Formula & Space group & System & Functional & Remark & Result & lab value \\
\hline
SiO2 & Cc & (010) surface, 13.2 Å film & HSE06@PBE & - & ionisation energy 7.87 eV & SiO2 (amorphous): ionisation energy = 9.4 eV \\
MgSn2O3 & P21/m & (010) surface, 6.0 Å film & PET-OMAD-S (machine-learned potential) & - & E_surf 0.58 J m⁻² & - \\
GaAlSc4N6 & Cm & - & mBJ & - & electron band mass 0.67 mₑ & - \\
NiSi & Pmmn & (010) surface, 13.1 Å film & MACE-MPA-0 (machine-learned potential) & doubtful & E_surf 1.66 J m⁻² & - \\